Relaxed structures from a DFT study of Al on Si's site at the Si core of the 90° Shockley partial in SiC (F-43m)

They can include metastable forms and reference structures, such as a clean host or a free molecule. Learned potentials proposed many of the starting structures, and made any amorphous part.

The defect in the dipole's cell (AlC288Si287, net moment 1 μB), relaxed in r2SCAN:
576
Lattice="15.0888 -15.1411 0.0158 16.9147 15.1411 -0.0209 0 0 12.3218" pbc="T T T"
C 8.443 -7.882 0.014
Si 15.609 -7.254 0.005
C 15.645 -5.364 0.005
C 20.928 -5.38 0.007
Si 22.7 -4.785 0.023
Si 6.598 -4.703 0.007
Si 17.432 -4.735 0.003
C 22.753 -2.9 0.024
C 27.847 -2.915 0.005
C 6.519 -2.819 0.002
C 17.537 -2.845 0.001
Si 2.881 -2.199 0.006
Si 14.029 -2.196 0.001
C 2.637 -0.308 0.016
C 14.286 -0.312 0
Si 6.069 0.358 0.046
C 16.276 2.211 -0.002
C 27.27 2.158 0.002
C 11.074 2.357 -0.001
Si 18.078 2.842 -0.006
Si 12.825 2.903 0.003
C 18.153 4.733 0
C 23.549 4.681 0.026
C 12.87 4.769 0.008
Si 25.352 5.331 0.002
Si 9.347 5.395 -0.008
Si 14.631 5.38 0.004
Si 19.949 5.353 0.003
C 9.342 7.249 0.001
C 14.638 7.258 0.006
C 19.966 7.251 0
Si 11.106 7.856 0.021
Si 16.402 7.889 -0.001
Si 21.755 7.884 0.004
C 11.083 9.719 0.048
C 16.365 9.776 -0.006
C 21.729 9.784 -0.007
Si 12.829 10.357 0.005
Si 18.129 10.409 -0.01
Si 10.908 0.513 0.145
Si 23.544 2.756 0.063
Si 24.523 -2.323 0.169
C 25.057 -0.499 0.605
Si 8.809 0.509 1.216
C 26.591 -0.492 1.313
C 13.055 -12.935 1.542
Si 14.817 -12.296 1.546
C 14.741 -10.406 1.546
C 20.032 -10.366 1.533
Si 11.133 -9.804 1.549
Si 16.508 -9.771 1.545
C 11.131 -7.887 1.544
C 16.493 -7.885 1.544
C 21.775 -7.875 1.543
Si 12.93 -7.253 1.546
Si 18.263 -7.252 1.544
C 12.966 -5.351 1.546
C 18.293 -5.37 1.544
C 7.55 -5.3 1.544
Si 20.067 -4.753 1.546
Si 9.37 -4.665 1.511
Si 14.771 -4.729 1.546
C 20.149 -2.869 1.54
C 14.877 -2.836 1.547
C 9.415 -2.743 1.459
Si 11.337 -2.152 1.528
Si 16.695 -2.204 1.539
C 22.171 -0.382 1.489
C 16.933 -0.318 1.525
Si 18.759 0.311 1.498
Si 30.177 0.312 1.505
C 3.261 2.229 1.532
C 13.649 2.221 1.543
C 18.96 2.199 1.528
C 8.452 2.327 1.484
Si 26.27 2.727 1.549
Si 20.794 2.804 1.532
Si 4.985 2.905 1.518
Si 15.426 2.85 1.542
Si 10.203 2.952 1.532
C 15.497 4.737 1.543
C 20.847 4.708 1.541
C 26.245 4.666 1.536
C 10.222 4.801 1.544
Si 6.697 5.411 1.516
Si 11.991 5.384 1.547
Si 17.275 5.368 1.541
C 17.291 7.259 1.54
C 22.667 7.251 1.547
Si 13.749 7.875 1.547
Si 19.071 7.889 1.538
C 13.715 9.752 1.548
C 19.04 9.786 1.533
Si 15.464 10.396 1.534
Si 20.82 10.428 1.532
C 15.372 12.282 1.52
Si 17.111 12.93 1.519
C 16.894 14.822 1.508
Si 23.547 -7.289 1.553
Si 7.545 -7.233 1.556
C 23.542 -5.442 1.56
Si 25.292 -4.836 1.626
C 3.822 -2.817 1.552
Si 21.924 -2.272 1.554
Si 26.966 -2.328 1.553
Si 5.606 -2.145 1.562
C 5.306 -0.258 1.615
C 11.754 -0.298 1.59
Si 3.475 0.343 1.564
Si 13.498 0.33 1.559
Si 22.654 5.327 1.565
C 11.99 7.247 1.558
C 25.264 -2.993 1.715
C 24.384 2.107 1.655
Si 23.92 0.232 1.868
C 9.113 -0.276 2.923
Si 8.607 -2.103 3.026
C 29.28 -0.336 3.005
Si 21.339 0.268 3.018
Si 27.403 0.265 2.96
Si 7.58 2.953 3.023
C 7.579 4.807 3.049
C 15.715 -12.927 3.086
Si 17.465 -12.285 3.089
C 12.052 -10.423 3.085
C 17.396 -10.402 3.086
Si 13.836 -9.782 3.085
Si 19.15 -9.76 3.082
C 8.443 -7.886 3.093
C 13.825 -7.887 3.084
C 19.132 -7.888 3.084
Si 15.609 -7.256 3.084
Si 20.895 -7.27 3.084
Si 10.238 -7.233 3.083
C 15.646 -5.366 3.084
C 20.903 -5.414 3.087
C 10.258 -5.307 3.072
Si 22.669 -4.844 3.093
Si 12.081 -4.704 3.087
Si 17.432 -4.736 3.084
Si 6.653 -4.638 3.089
C 22.676 -3.018 3.09
C 27.849 -2.902 3.1
C 12.165 -2.806 3.097
C 17.534 -2.848 3.081
C 6.647 -2.667 3.086
Si 2.864 -2.2 3.083
Si 14.024 -2.19 3.091
Si 19.325 -2.224 3.078
C 2.614 -0.309 3.081
C 14.297 -0.307 3.111
C 19.545 -0.335 3.056
Si 0.819 0.322 3.066
Si 10.876 0.349 3.102
Si 16.104 0.324 3.086
C 11.019 2.24 3.066
C 16.286 2.212 3.079
C 21.658 2.156 3.095
C 27.245 2.163 3.062
C 5.823 2.353 3.069
Si 18.087 2.84 3.073
Si 29.035 2.819 3.057
Si 12.792 2.856 3.079
C 12.848 4.737 3.086
C 18.16 4.735 3.078
C 23.547 4.68 3.126
Si 25.353 5.327 3.084
Si 9.343 5.403 3.077
Si 14.619 5.364 3.083
Si 19.957 5.357 3.081
C 14.63 7.245 3.085
C 9.339 7.256 3.085
C 19.977 7.263 3.078
Si 11.108 7.849 3.103
Si 16.396 7.882 3.08
Si 21.772 7.904 3.082
C 11.091 9.702 3.13
C 16.36 9.77 3.075
C 21.763 9.828 3.072
Si 12.827 10.359 3.093
Si 18.123 10.405 3.071
C 18.024 12.294 3.061
Si 14.466 12.917 3.052
Si 6.011 0.501 3.205
Si 23.533 2.757 3.184
Si 24.356 -2.347 3.267
C 23.844 -0.513 3.731
Si 8.106 0.512 4.252
C 22.304 -0.502 4.404
C 26.735 -0.38 4.545
C 13.039 -12.939 4.619
Si 14.809 -12.3 4.624
C 14.735 -10.41 4.627
C 20.03 -10.364 4.632
Si 11.151 -9.783 4.627
Si 16.505 -9.774 4.626
C 11.142 -7.877 4.621
C 16.489 -7.888 4.626
C 21.777 -7.877 4.624
Si 18.259 -7.255 4.624
Si 23.547 -7.281 4.64
Si 7.545 -7.234 4.633
Si 12.936 -7.249 4.624
C 12.972 -5.353 4.622
C 18.287 -5.376 4.625
C 23.544 -5.427 4.646
C 7.55 -5.303 4.628
Si 20.06 -4.766 4.625
Si 9.366 -4.666 4.623
Si 14.775 -4.73 4.624
C 20.135 -2.892 4.622
C 3.805 -2.833 4.617
C 14.884 -2.841 4.625
C 9.404 -2.738 4.622
Si 21.906 -2.328 4.612
Si 26.96 -2.272 4.63
Si 16.697 -2.205 4.622
Si 5.573 -2.147 4.619
C 16.937 -0.319 4.622
Si 3.414 0.334 4.635
Si 18.74 0.314 4.603
Si 30.151 0.309 4.566
C 3.254 2.228 4.619
C 13.639 2.222 4.623
C 18.948 2.204 4.617
C 8.438 2.322 4.555
Si 15.424 2.847 4.618
Si 20.775 2.818 4.62
Si 26.341 2.806 4.635
Si 4.979 2.91 4.617
Si 10.195 2.904 4.601
C 15.494 4.735 4.622
C 20.84 4.719 4.626
C 26.281 4.71 4.619
C 10.216 4.77 4.612
Si 22.648 5.339 4.647
Si 6.699 5.403 4.598
Si 11.984 5.372 4.628
Si 17.275 5.364 4.619
C 11.987 7.237 4.639
C 17.289 7.255 4.619
C 22.665 7.257 4.627
Si 13.747 7.867 4.627
Si 19.069 7.885 4.618
C 13.716 9.742 4.627
C 19.036 9.778 4.61
Si 15.461 10.395 4.614
Si 20.814 10.419 4.609
C 15.368 12.285 4.599
Si 17.108 12.93 4.597
C 16.884 14.823 4.578
Si 25.301 -4.825 4.684
C 25.278 -2.973 4.739
Si 11.298 -2.153 4.653
C 5.157 -0.284 4.667
C 11.59 -0.27 4.697
Si 13.44 0.34 4.65
C 24.558 2.141 4.739
Si 24.989 0.259 4.952
C 7.813 -0.289 5.953
Si 21.512 0.259 6.048
C 10.273 -5.334 6.148
Si 8.318 -2.143 6.092
C 19.632 -0.338 6.103
C 29.362 -0.339 6.124
Si 27.568 0.263 6.079
C 21.69 2.157 6.137
C 5.876 2.253 6.14
Si 7.591 2.936 6.106
C 7.579 4.792 6.131
C 18.028 12.296 6.141
Si 14.471 12.907 6.141
C 15.71 -12.927 6.167
Si 17.459 -12.284 6.168
C 12.056 -10.415 6.169
C 17.396 -10.398 6.168
Si 13.838 -9.778 6.169
Si 19.15 -9.745 6.164
C 8.443 -7.884 6.174
C 13.824 -7.883 6.167
C 19.138 -7.871 6.166
Si 15.609 -7.254 6.167
Si 20.907 -7.254 6.165
Si 10.242 -7.244 6.162
C 15.645 -5.364 6.167
C 20.927 -5.381 6.169
Si 22.7 -4.786 6.184
Si 6.6 -4.7 6.166
Si 12.089 -4.716 6.163
Si 17.432 -4.735 6.165
C 22.753 -2.9 6.185
C 27.845 -2.916 6.167
C 6.521 -2.809 6.158
C 12.193 -2.824 6.164
C 17.537 -2.845 6.163
Si 2.871 -2.2 6.164
Si 14.031 -2.197 6.166
Si 19.336 -2.221 6.154
C 2.605 -0.312 6.179
C 14.292 -0.314 6.169
Si 0.804 0.321 6.157
Si 16.091 0.323 6.155
Si 6.044 0.358 6.155
C 16.277 2.211 6.161
C 27.269 2.158 6.164
C 11.074 2.349 6.154
Si 18.079 2.842 6.156
Si 23.544 2.755 6.224
Si 29.045 2.829 6.152
Si 12.825 2.9 6.162
C 18.153 4.733 6.161
C 23.549 4.681 6.187
C 12.868 4.766 6.168
Si 25.352 5.33 6.163
Si 9.345 5.389 6.151
Si 14.63 5.378 6.164
Si 19.95 5.353 6.164
C 9.34 7.244 6.159
C 14.636 7.256 6.167
C 19.966 7.251 6.161
Si 11.104 7.853 6.181
Si 16.4 7.887 6.159
Si 21.755 7.885 6.164
C 11.081 9.716 6.208
C 16.362 9.774 6.155
C 21.729 9.786 6.153
Si 12.827 10.355 6.165
Si 18.126 10.406 6.15
Si 24.523 -2.323 6.33
Si 10.911 0.503 6.29
C 25.057 -0.499 6.765
Si 8.804 0.504 7.31
C 26.591 -0.493 7.475
C 9.402 -2.75 7.605
C 22.171 -0.382 7.65
C 8.454 2.32 7.625
C 13.055 -12.936 7.705
Si 14.817 -12.295 7.708
C 14.74 -10.406 7.708
C 20.035 -10.372 7.694
Si 11.132 -9.804 7.711
Si 16.508 -9.772 7.708
C 11.131 -7.887 7.707
C 16.492 -7.885 7.707
C 21.777 -7.882 7.701
Si 12.93 -7.253 7.708
Si 18.263 -7.252 7.707
Si 23.547 -7.292 7.713
Si 7.544 -7.235 7.716
C 12.966 -5.352 7.709
C 18.293 -5.37 7.706
C 23.542 -5.444 7.721
C 7.548 -5.305 7.702
Si 20.067 -4.754 7.708
Si 9.366 -4.669 7.664
Si 14.771 -4.729 7.708
C 20.149 -2.869 7.702
C 3.819 -2.821 7.709
C 14.877 -2.837 7.711
Si 21.924 -2.272 7.715
Si 26.965 -2.329 7.714
Si 5.603 -2.162 7.715
Si 11.327 -2.151 7.688
Si 16.695 -2.205 7.702
C 5.306 -0.275 7.734
C 16.934 -0.319 7.69
Si 3.461 0.341 7.705
Si 13.49 0.331 7.722
Si 18.759 0.31 7.66
Si 30.175 0.312 7.67
C 3.266 2.227 7.69
C 13.645 2.221 7.704
C 18.96 2.198 7.69
Si 26.27 2.727 7.711
Si 15.423 2.85 7.703
Si 20.794 2.803 7.694
Si 4.991 2.901 7.67
Si 10.201 2.951 7.685
C 15.495 4.737 7.704
C 20.846 4.708 7.702
C 26.245 4.666 7.697
C 10.22 4.799 7.701
Si 22.654 5.326 7.726
Si 6.702 5.401 7.674
Si 11.99 5.383 7.707
Si 17.274 5.367 7.701
C 11.989 7.246 7.718
C 22.666 7.249 7.707
C 17.29 7.258 7.701
Si 13.748 7.874 7.708
Si 19.07 7.888 7.699
C 13.714 9.751 7.709
C 19.039 9.784 7.693
Si 15.463 10.395 7.696
Si 20.818 10.424 7.691
C 15.371 12.281 7.682
Si 17.11 12.929 7.68
C 16.891 14.821 7.676
Si 25.292 -4.837 7.786
C 11.741 -0.295 7.75
C 24.384 2.107 7.816
C 25.263 -2.994 7.875
Si 23.92 0.232 8.029
C 9.05 -0.3 8.995
Si 27.403 0.265 9.122
C 15.721 -12.927 9.247
Si 17.47 -12.286 9.25
C 12.052 -10.422 9.248
C 17.399 -10.404 9.247
Si 13.836 -9.782 9.247
Si 19.155 -9.764 9.244
C 13.824 -7.887 9.246
C 19.134 -7.891 9.245
Si 15.609 -7.256 9.246
Si 20.897 -7.274 9.243
Si 10.236 -7.231 9.244
C 15.646 -5.367 9.246
C 20.904 -5.417 9.247
C 10.254 -5.303 9.231
Si 12.078 -4.702 9.247
Si 17.432 -4.736 9.245
Si 6.65 -4.646 9.247
C 17.534 -2.849 9.242
C 6.641 -2.683 9.239
Si 2.87 -2.202 9.245
Si 19.325 -2.224 9.239
Si 8.589 -2.107 9.171
C 2.635 -0.308 9.244
C 19.546 -0.336 9.218
C 29.28 -0.336 9.169
Si 0.827 0.323 9.229
Si 16.099 0.324 9.247
Si 21.34 0.268 9.179
Si 10.83 0.355 9.243
C 11.008 2.245 9.225
C 16.283 2.211 9.24
C 27.245 2.163 9.223
C 5.843 2.33 9.225
Si 18.085 2.84 9.234
Si 29.034 2.819 9.219
Si 7.606 2.935 9.193
Si 12.785 2.857 9.239
C 12.847 4.739 9.246
C 18.158 4.734 9.239
C 7.581 4.797 9.206
Si 25.353 5.327 9.245
Si 9.345 5.402 9.239
Si 14.618 5.364 9.243
Si 19.956 5.356 9.242
C 14.63 7.246 9.246
C 9.339 7.256 9.245
C 19.976 7.262 9.239
Si 16.397 7.882 9.241
Si 21.77 7.901 9.243
C 16.361 9.771 9.236
C 21.76 9.824 9.232
Si 18.125 10.405 9.231
C 18.028 12.296 9.222
Si 14.466 12.917 9.214
C 8.442 -7.886 9.254
Si 22.67 -4.845 9.254
C 22.676 -3.019 9.25
C 27.849 -2.902 9.262
C 12.158 -2.803 9.258
Si 14.019 -2.19 9.252
C 14.288 -0.307 9.273
Si 5.959 0.489 9.29
C 21.658 2.156 9.256
Si 23.533 2.756 9.345
C 23.546 4.68 9.287
Si 11.108 7.849 9.264
C 11.091 9.702 9.29
Si 12.827 10.359 9.255
Si 24.357 -2.347 9.428
C 23.844 -0.513 9.892
C 22.304 -0.502 10.565
Al 8.251 0.489 10.562
C 26.734 -0.38 10.706
Si 30.155 0.31 10.728
C 8.448 2.389 10.742
C 16.893 14.824 10.74
C 13.042 -12.938 10.78
Si 14.812 -12.3 10.785
C 14.737 -10.41 10.787
C 20.038 -10.372 10.79
Si 11.15 -9.781 10.788
Si 16.506 -9.775 10.787
C 11.14 -7.873 10.782
C 16.49 -7.888 10.786
C 21.78 -7.88 10.784
Si 18.261 -7.256 10.784
Si 23.548 -7.281 10.801
Si 7.544 -7.235 10.794
Si 12.935 -7.248 10.785
C 12.971 -5.351 10.782
C 18.288 -5.377 10.785
C 23.545 -5.427 10.807
C 7.547 -5.305 10.789
Si 20.061 -4.767 10.785
Si 25.301 -4.825 10.845
Si 9.36 -4.659 10.783
Si 14.774 -4.729 10.785
C 20.135 -2.893 10.782
C 3.814 -2.829 10.779
C 14.883 -2.841 10.785
C 9.39 -2.727 10.784
Si 21.906 -2.329 10.772
Si 26.96 -2.271 10.791
Si 5.592 -2.163 10.779
Si 11.283 -2.151 10.812
Si 16.696 -2.205 10.782
C 5.234 -0.282 10.82
C 16.936 -0.319 10.782
Si 3.444 0.342 10.793
Si 13.423 0.344 10.806
Si 18.74 0.314 10.764
C 3.267 2.229 10.778
C 13.632 2.224 10.783
C 18.948 2.204 10.778
Si 15.42 2.847 10.779
Si 20.774 2.818 10.781
Si 26.34 2.807 10.796
Si 4.995 2.901 10.788
Si 10.195 2.925 10.768
C 15.493 4.736 10.783
C 20.839 4.718 10.787
C 26.28 4.711 10.78
C 10.227 4.788 10.775
Si 22.647 5.339 10.808
Si 6.706 5.4 10.76
Si 11.989 5.38 10.79
Si 17.274 5.365 10.78
C 11.991 7.244 10.801
C 17.29 7.256 10.78
C 22.664 7.256 10.788
Si 13.75 7.871 10.788
Si 19.07 7.885 10.779
C 13.718 9.745 10.788
C 19.038 9.781 10.771
Si 15.464 10.398 10.775
Si 20.817 10.419 10.771
C 15.372 12.287 10.76
Si 17.112 12.931 10.759
C 25.278 -2.973 10.9
C 11.549 -0.263 10.85
C 24.558 2.141 10.9
Si 24.989 0.259 11.113
Si 21.512 0.259 12.209
Si 27.569 0.264 12.239
C 15.715 -12.927 12.326
Si 17.464 -12.285 12.331
C 12.056 -10.415 12.329
C 17.399 -10.399 12.327
Si 13.838 -9.778 12.329
Si 19.153 -9.746 12.323
C 13.824 -7.883 12.327
C 19.14 -7.872 12.324
Si 20.908 -7.254 12.325
Si 10.241 -7.24 12.323
C 10.27 -5.327 12.31
Si 12.088 -4.713 12.322
C 12.19 -2.821 12.32
Si 19.336 -2.221 12.314
Si 8.312 -2.143 12.286
C 7.795 -0.33 12.277
C 19.632 -0.339 12.263
C 29.363 -0.339 12.282
Si 0.82 0.322 12.315
Si 16.088 0.323 12.312
C 21.69 2.157 12.298
C 5.884 2.255 12.315
Si 29.046 2.83 12.312
Si 7.598 2.951 12.277
C 7.578 4.806 12.305
C 18.034 12.3 12.302
Si 14.472 12.908 12.301
